Computed values

compound	symmetry	theory	mean net atomic charge of W from Bader (QTAIM) analysis [e]	mean net atomic charge of Si from Bader (QTAIM) analysis [e]
WSi$_2$	I4/mmm, #139	r2SCAN	0.09	-0.05